Compound, System, Method, Remark, Result
α-GaN, "Ru at an interstitial site, charge +1, spin 1/2, about Cs symmetry, nucleus: Ru with 6 N at 2.21 to 2.50 Å and 6 Ga at 2.28 to 2.69 Å, part of the defect and with the most spin", hybrid DFT (HSE06), not checked against measurements; this charge is never the stable one, quadrupole coupling eQVzz/h of ¹⁰¹Ru -102 MHz; field-gradient asymmetry η 0.23
rutile SnO₂, "Ru at the Sn position, charge +1, spin 3/2, about D2h symmetry, nucleus: Ru with 6 O at 1.95 to 1.98 Å, part of the defect and with the most spin", r2SCAN on HSE06 geometries, not checked against measurements, quadrupole coupling eQVzz/h of ¹⁰¹Ru 44.9 MHz